crystal & case & method & remark & BE(Hf 4f7/2) relative to E_vac of the surface prior to adsorption (single-line experimental calibration) [eV] \\
\hline
HfO2(001) (monoclinic, hydroxylated, bridging OH at 7.6 nm⁻²) & surface Hf atom (bonded to 5 O, and to F of the adsorbate; 1.2 Å below the adsorbate-free surface's top heavy atom) beside reacted MoF6 (split into F5MoO (with O from the slab, on Hf) and F (on Hf)), surface concentration Γ = 0.95 nm⁻² & HSE06 ΔSCF on r2SCAN+rVV10 geometries & its lab check passed, but had no case like this; its calibration, in a metal, may not carry over; other products may be lower; less sure for a transition metal in a compound & 22.07 \\